First-principles data

Task: estimate the r2SCAN + spin-orbit coupling result for LaY3S6 in P21/m, no. 11.
Answer: undoped Seebeck coefficient (900 K) -83 μV/K

Q: What does HSE06 + spin-orbit coupling give for PdPtS2 in Pmmm, no. 47?
A: The undoped Seebeck coefficient (600 K) is -214 μV/K and the undoped Seebeck coefficient (900 K) is -138 μV/K.

Q: What does HSE06 + spin-orbit coupling give for BaAg2GeSe3S in P1?
A: The undoped Seebeck coefficient (best conducting, 600 K) is -18 μV/K, the undoped Seebeck coefficient (best conducting, 900 K) is -22 μV/K, the undoped Seebeck coefficient (second, 600 K) is 73 μV/K, the undoped Seebeck coefficient (second, 900 K) is 57 μV/K, the undoped Seebeck coefficient (third, 600 K) is -292 μV/K and the undoped Seebeck coefficient (third, 900 K) is -206 μV/K.

Q: What does r2SCAN + spin-orbit coupling give for Cu6TaVS8 in P-4m2 (remark: The undoped crystal's own electrons and holes change the coefficient by 10 μV/K or more up to 10¹⁸ per cm³ at 900 K, and the second set's often at heavier doping and lower temperature too. Those values hang on the gap, and on giving electrons and holes the same relaxation time. r2SCAN usually makes a gap too narrow. HSE06 gives these bands a gap of 2.14 eV)?
A: The undoped Seebeck coefficient (a, 600 K) is 713 μV/K, the undoped Seebeck coefficient (a, 900 K) is 588 μV/K, the undoped Seebeck coefficient (c, 600 K) is 584 μV/K and the undoped Seebeck coefficient (c, 900 K) is 495 μV/K.

Task: estimate the HSE06 + spin-orbit coupling result for CaSn2S3 in I4/mmm.
Answer: undoped Seebeck coefficient (300 K) 231 μV/K, undoped Seebeck coefficient (600 K) 109 μV/K and undoped Seebeck coefficient (900 K) 73 μV/K

Q: What does HSE06 + spin-orbit coupling give for GeIrTe in P21/c, no. 14?
A: The undoped Seebeck coefficient (best conducting, 600 K) is 723 μV/K, the undoped Seebeck coefficient (best conducting, 900 K) is 484 μV/K, the undoped Seebeck coefficient (second, 600 K) is 216 μV/K, the undoped Seebeck coefficient (second, 900 K) is 189 μV/K, the undoped Seebeck coefficient (third, 600 K) is -445 μV/K and the undoped Seebeck coefficient (third, 900 K) is -204 μV/K.

Q: What does HSE06 + spin-orbit coupling give for LaAs2P in Pm, no. 6?
A: The undoped Seebeck coefficient (third, 300 K) is 148 μV/K, the undoped Seebeck coefficient (third, 600 K) is 145 μV/K and the undoped Seebeck coefficient (third, 900 K) is 130 μV/K.

Q: What does r2SCAN + spin-orbit coupling give for CdSnSbAs in Cc, no. 9 (remark: The undoped crystal's own electrons and holes change the coefficient by 10 μV/K or more up to 10¹⁹ per cm³ at 300 K, up to 10¹⁹ at 600 K and up to 10²⁰ at 900 K, and the second set's often at heavier doping and lower temperature too. Those values, of which some even have their sign reversed, hang on the gap, and on giving electrons and holes the same relaxation time. r2SCAN usually makes a gap too narrow. HSE06 gives these bands a gap of 0.09 eV)?
A: The undoped Seebeck coefficient (third, 300 K) is -87 μV/K, the undoped Seebeck coefficient (third, 600 K) is -70 μV/K and the undoped Seebeck coefficient (third, 900 K) is -68 μV/K.